DFT results

| crystal | space group | case | theory | result |
|---|---|---|---|---|
| In5AlN6 | No. 115 | +0.75% biaxial strain in the (001) plane | DFT (PBEsol) | atomic volume 14.6 Å³/atom |
| CdCoO2 | No. 115 | - | MACE-MPA-0 (machine-learned potential) | atomic volume 14.4 Å³/atom |
| ordered AlAs0.875Sb0.125 | No. 6 | +2.4% uniaxial strain along [010] | TPSS | calculated Eg 1.34 eV |
| GeBi2Sb2Te7 | No. 156 | +1% biaxial strain in the (0001) plane | rev-vdW-DF2 | atomic volume 32.8 Å³/atom |